## 180°-twisted MoSe2-on-WSe2 bilayer with eclipsed cations and staggered anions (AbA CbC), sites lettered from the bottom, anions in capitals, strained to a common lattice, doped by two symmetric gates, carriers at 300 K, atoms held fixed
LDA results
remark: not checked against measurements
electronic free energy relative to AbA BaB stacking with 3×10¹³ holes per cm²: 37.65 meV per unit cell
electronic free energy relative to AbA BaB stacking with 1×10¹³ holes per cm²: 36.69 meV per unit cell
electronic free energy relative to AbA BaB stacking with 0.3×10¹³ holes per cm²: 36.25 meV per unit cell
electronic free energy relative to AbA BaB stacking with no carriers: 36.05 meV per unit cell
electronic free energy relative to AbA BaB stacking with 0.3×10¹³ electrons per cm²: 36.20 meV per unit cell
electronic free energy relative to AbA BaB stacking with 1×10¹³ electrons per cm²: 36.51 meV per unit cell